Computed values

We ran optB88-vdW on cubic Na2LiSb [F-43m] (remark: without LO-TO splitting) and found that its highest phonon wavenumber at q = 0 (without LO–TO splitting) is 245 cm-1.
We ran DFT (PBEsol) on orthorhombic PtPd3Ge2Si2 [Amm2] (remark: without LO-TO splitting) and found that its highest phonon wavenumber at q = 0 (without LO–TO splitting) is 328 cm-1.
We ran MACE-MPA-0 (machine-learned potential) on tetragonal Mg5HgO6 [P4/mmm] (remark: without LO-TO splitting) and found that its highest phonon wavenumber at q = 0 (without LO–TO splitting) is 588 cm-1.
When trigonal W3MoS4Te4 [P3m1] ((0001) biaxial strain, ε∥ = -3%, ε⊥ = 0) is calculated with r2SCAN+D3(BJ) (remark: without LO-TO splitting), the highest phonon wavenumber at q = 0 (without LO–TO splitting) is 437 cm-1.
We ran r2SCAN+D3(BJ) on tetragonal Hf3Te2 [I4/mmm] (remark: without LO-TO splitting) and found that its highest phonon wavenumber at q = 0 (without LO–TO splitting) is 175 cm-1.
When monoclinic NaLiAu2Pb2Te4 [P2] (uniaxial ε_[100] = -3%, ε⊥ = 0) is calculated with DFT (PBEsol) (remark: without LO-TO splitting), the highest phonon wavenumber at q = 0 (without LO–TO splitting) is 281 cm-1.
We ran DFT (PBEsol) on monoclinic Cs2PbBr4 [C2/m] (-2% (010) biaxial strain) (remark: without LO-TO splitting) and found that its highest phonon wavenumber at q = 0 (without LO–TO splitting) is 130 cm-1.
We ran HSE06 hybrid DFT on tetragonal SrZrPd2 [P4/mmm] (remark: without LO-TO splitting) and found that its highest phonon wavenumber at q = 0 (without LO–TO splitting) is 175 cm-1.